Calculated properties

α-AlF3(01-12) at its sixfold-coordinated site, ligand transfer F* + NbCl5 → Cl* + NbFCl4, which hands Cl to a top Al atom (originally bonded to 6 F), 1.92 nm² cell by rev-vdW-DF2//r2SCAN+rVV10 (remark: not checked against measurements) -> adsorption energy before reaction (negative if bound) -1.46 eV, reaction energy (from the separated reactants to the separated products) 0.13 eV, reaction energy (from the separated reactants to the adsorbed products, before desorption) -1.23 eV, desorption energy of the gaseous product 1.36 eV
Ge(111) surface with each topmost Ge atom bonded to one H atom, etch step (*Ge)SiHCl2 + HF(g) → *GeH + SiHCl2F(g) (HF breaking the last Si-Ge back bond), 1.25 nm² cell by rev-vdW-DF2//r2SCAN+rVV10 (remark: not checked against measurements) -> adsorption energy before reaction (negative if bound) -0.21 eV, reaction energy (from the separated reactants to the separated products) -0.80 eV, reaction energy (from the separated reactants to the adsorbed products, before desorption) -1.02 eV, desorption energy of the gaseous product 0.22 eV
amorphous InGaZnO4 with a surface OH density of 6.9 nm⁻², reaction OH* + MeOH → OMe* + H2O (surface group's replacement), 1.16 nm² cell by RPBE//r2SCAN+rVV10 (remark: not checked against measurements; one patch of a glass that a learned potential made) -> adsorption energy before reaction (negative if bound) -0.19 eV, reaction energy (from the separated reactants to the separated products) 0.27 eV, reaction energy (from the separated reactants to the separated products, at the best site found) 0.16 eV, reaction energy (from the separated reactants to the adsorbed products, before desorption) 0.16 eV, desorption energy of the gaseous product 0.10 eV
clean (110) surface of Ta, reaction AlMe3 → AlMe2* + Me* (dissociative adsorption), 1.23 nm² cell by rev-vdW-DF2//r2SCAN+rVV10 (remark: not checked against measurements) -> adsorption energy before reaction (negative if bound) -1.73 eV, reaction energy (from the separated reactants to the product) -2.40 eV, reaction energy (from the separated reactants to the product, at the best site found) -2.43 eV